1. rock-salt BaTe (Fm-3m), carriers: holes, per-atom: 0.1: r²SCAN r2SCAN superconducting transition temperature at a doping of 0.1 holes per atom 0.0 K, anisotropic Tc at a doping of 0.1 holes per atom (r2SCAN) 0.0 K, λ (r2SCAN, 0.1 holes/atom) 0.14, ω_log (r2SCAN, 0.1 holes/atom) 7.1 meV
2. Al3Ge2Os2Tc (1 1 0) (P4/mmm): r²SCAN electron work function 4.71 eV
3. Sc2ZnGa3Al9Si (Pmmm): r²SCAN electrical resistivity of a square nanowire 8 nm wide at 300 K (r2SCAN) 21.3 μΩ-cm
4. MgO2Pd (P42/mmc), temperature: 300, grain: 20: Boltzmann equation in PET-MAD, on a structure that the potential relaxed and DFT didn't orientationally averaged lattice thermal conductivity κ_lat with grain-boundary scattering (d = 20 nm, T = 300 K, ML potential, BTE) 12.25 W m⁻¹ K⁻¹